DFT results

Within DFT-HSE06, Sr5Cd3Sb3F7 (space group P4/nmm) (carriers: holes) (remark: or more) is found to have a hole mass in HSE06, in the heaviest direction of 50 mₑ.